Calculated properties

crystal & space group & system & functional & result \\
\hline
Ag3CuNi2Sn2 & Pm & +2.25% shear strain between [100] and [010] & GGA-PBEsol & mean distance to the nearest neighbour 2.669 Å; shortest distance from Cu to its first shell of neighbours 2.631 Å; longest distance from Cu to its first shell of neighbours 3.017 Å \\
anti-Ruddlesden–Popper Ca4As2O & I4/mmm & +2% uniaxial strain along [001], other dimensions held & GGA-PBEsol & mean distance to the nearest neighbour 2.583 Å; shortest distance from O to its first shell of neighbours 2.254 Å; longest distance from O to its first shell of neighbours 2.254 Å \\